First-principles data

Crystal	Space group	Case	Theory	Remark	γ_surf [J m-2]
intermetallic HfIrCoAl(110)	F-43m	d_slab = 4.3 Å	vdW-DF-cx	doubtful: it includes the strain energy of another functional's geometry	2.34
BeHgS2 (beryllium mercury sulfide)	Pmn21	(010)-oriented surface, d_slab = 15.3 Å	HSE06	-	0.28